DFT results

Calculations on CaCe4Nb2O12 (C2/m) (temperature: 300, mass of: Ca, mass: 140.0) with Boltzmann equation in PET-OMat, on a structure that the potential relaxed and DFT didn't, with Ca's mass set to 140 yield a MLIP-BTE ⟨κl⟩ at 300 K with one element assigned a different mass of 3.11 W/(m·K), a maximum directional κ_lat at T = 300 K from the phonon BTE with an ML potential and an artificial mass for one element of 3.50 W/(m·K), a lattice thermal conductivity along the least conductive direction at 300 K (BTE, machine-learned potential, atomic mass of one element changed) of 2.78 W/(m·K), a κL,max/κL,min at 300 K with the mass of one element altered (MLIP, BTE) of 1.26, an average isotopically pure lattice thermal conductivity at 300 K (BTE, machine-learning potential, atomic mass of one element changed) of 3.12 W/(m·K) and a mean frequency-normalised phonon broadening at 300 K from Boltzmann transport using an ML force field with one element's atomic mass artificially changed of 2.76 %.
With phonons alone in PBEsol, with the spins held in order, at 300 K, we obtain for TcFe5 (P4/mmm) an electron mean free path due to electron-phonon scattering at 300 K of 6.6 nm and a phonon-limited electrical resistivity at 300 K of 14.96 μΩ·cm.
With r²SCAN+rVV10, we obtain for Sr2TeBr2 (P-3m1) a volume of 35.0 Å3/atom.
With r2SCAN, we obtain for the niobium molybdenum boride Nb₂MoB₂ (P4/mbm) a volume of 12.2 Å3/atom.
With HSE06+D3, we obtain for GaAlBi2 (R3m) a volume of 30.5 Å3/atom.
With r2SCAN, we obtain for intermetallic LaIrCu (Imma) a crystal density of 11.91 g cm⁻³, a formation energy ΔEcp relative to the most competing phases of 53 meV/atom, a cohesive energy per atom of 5.48 eV/atom and a DOS at the Fermi level of 0.43 per eV per atom.
Calculations on Tm2Ni2In (P4/mbm) with linear response in r²SCAN yield an electron-phonon coupling parameter λel-ph of 0.35.
Calculations on SrCaGe (Pnma) with HSEsol yield a calculated band gap of 0.82 eV.
With r2SCAN, we obtain for a (010)-oriented surface of yttrium molybdenum germanide Y₂Mo₃Ge₄ (Pnma) a γ_surf of 1.43 J/m2.
With r2SCAN, we obtain for KNa2PS4 (P-421c) an incompressibility of 24 GPa.
Calculations on rock salt hafnium nitride with r2SCAN yield a r.m.s. velocity on the Fermi surface of 11.36 10⁵ m/s, an intraband plasma frequency for a-axis polarisation of 9.35 eV, a plasma frequency ωp along b of 9.35 eV and a plasma frequency for light polarized along c of 9.35 eV.
With optB86b-vdW, we obtain for the bismuth telluride Bi₂Te (P-3m1) a crystal density of 8.64 g cm⁻³, a formation energy ΔEcp relative to the most competing phases of 9 meV/atom and a DOS at the Fermi level of 0.05 per eV per atom.
Calculations on kieserite-type NiSeO₄·H₂O with r²SCAN+U yield a shear modulus of 30 GPa and an E of 76 GPa.
Calculations on zinc orthostannate (P4₁22) with HSE06 yield a calculated Eg (direct) of 3.28 eV, a crystal density of 6.40 g cm⁻³ and a formation energy ΔEcp relative to the most competing phases of 8 meV/atom. Experiment gives Zn2SnO4 (spinel, Fd-3m) a density of 6.393 g/cm³ (X-ray density).
With r2SCAN, we obtain for intermetallic NiCd (Fd-3m) a largest site-resolved magnetic moment of 0.64 Bohr magnetons, a spontaneous magnetization of 0.18 T, an absolute value of the spin polarization at EF of 23 % and an energy by which FM order is favored over the best competing order of 14 meV per magnetic atom.
With HSEsol, we obtain for GeTe₃ (Pmm2) a net magnetic moment μ of 0.00 Bohr magnetons per atom.
With r²SCAN+rVV10, we obtain for Hf₂(CN₂)N₂ (P-3m1) a highest AO figure of merit for longitudinal acoustic waves of 3.46 10⁻¹⁵ s³/kg, a max. Brillouin FOM (n⁷p²/ρv) of 593 10⁻⁹ m² s/kg and a mean refractive index change per unit pressure of 2.30 10⁻³ per GPa.
With r2SCAN, we obtain for intermetallic BaMn₂Bi₂ (P-3m1) a formation energy of -0.50 eV/atom.
With HSE06, we obtain for BiO(PO₄) (P2₁2₁2₁) (temperature: 300) a component of the lattice thermal conductivity tensor along c at 300 K (DFT-HSE06, BTE) of 3.40 W/(m·K).
With r2SCAN, we obtain for ZrMoGe (Pnma) a shear modulus of 97 GPa and an E of 245 GPa.
With HSE06, we obtain for the lanthanum gallium oxide La₃GaO₆ (Cmc2₁) a calculated band gap of 5.48 eV.
Calculations on Zr6Co2N (P21/c) with r2SCAN yield a formation energy of -0.57 eV/atom.
With r²SCAN+rVV10, we obtain for Ag₂GeTe₂Se (Cmc2₁) a shear modulus of 13 GPa and an E of 35 GPa.
With r²SCAN with independent particles and HSE06's gap, where absorption reaches 1 per μm, we obtain for Cu₂CdSnSe₂S₂ (C2) an absorption onset (α = 1 μm⁻¹) of 0.96 eV.
With optB86b-vdW, we obtain for intermetallic Sr₂Al (C2/m) a volume of 40.6 Å3/atom.
With r²SCAN+DMFT at 600 K with a fixed double counting, paramagnetic, with an assumed rate for phonons, we obtain for the terbium iron germanide TbFeGe (P4/nmm) (double counting: fixed, bands: r2scan, kelvin: 600) a dc resistivity ρ at T = 600 K (DMFT) of 176 μΩ·cm.
With r2SCAN, we obtain for the yttrium hafnium nitride Y₃HfN₄ (Cmmm) a shear modulus of 147 GPa and an E of 353 GPa.
With Boltzmann equation in the hybrid HSE06, we obtain for V₄O₅F₇ (P1) a fractional contribution of the wave-like channel to κph at T = 300 K (BTE, HSE06 force constants) of 14.91 % and an average frequency-normalised phonon broadening at 300 K at the HSE06 level of 2.4 %.
With ensemble Monte Carlo (on r²SCAN's valleys corrected by HSE06), we obtain for the cesium magnesium telluride Cs₂Mg₂Te₃ (C2/m) a drift velocity of electrons in an electric field of 100 kV/cm of 0.83 10⁷ cm/s.
With PBEsol, harmonic, we obtain for CsScMo2O8 (P-3m1) a softest optical mode frequency at q = 0 in GGA-PBEsol (negative if unstable) of 39 cm-1, a PBEsol wavenumber of the highest mode at q = 0 with no LO-TO correction of 971 cm-1, a minimum phonon wavenumber over wave vectors that double the unit cell (DFT-PBEsol, negative when imaginary) of 20 cm-1, a largest imaginary phonon frequency from PBEsol (shown as negative, 0 if none) of 0 cm-1, a PBEsol highest phonon frequency ω_max of 976 cm-1 and a centroid of the PBEsol phonon density of states of 348 cm-1.
With r2SCAN, we obtain for AsPO₅ (021) (P2₁2₁2₁) (remark: perhaps lowered by a distortion) a γ_surf of 1.14 J/m2.
Calculations on iron(II) titanate (Cc) with r²SCAN+U, with HSE06's ε∞ yield a static relative permittivity of 25.1.